Calculations on orthorhombic CdHg3SSe3 (Amm2, no. 38) with LAK (remark: doubtful: it includes the strain energy of another functional's geometry) yield an energy of mixing from Cd4SSe3 and Hg4SSe3 in the Amm2 structure of -1.869 meV/atom.